Simulation summary

GaCrNbO6 (P42nm) / r2SCAN meta-GGA / volume per atom 10.4 A^3/atom
rock salt magnesium monoxide, F-on-O substitution paired with a vacant O site / PBE0 / binding energy (F_O^{+} + Va_O^{2+} ⇌ (F_O-Va_O)^{3+}, isolated defects minus complex) -0.84 eV / binding energy (F_O^{+} + Va_O^{+} ⇌ (F_O-Va_O)^{2+}, isolated defects minus complex) -0.44 eV / binding energy (F_O^{+} + Va_O^{0} ⇌ (F_O-Va_O)^{+}, isolated defects minus complex) 0.04 eV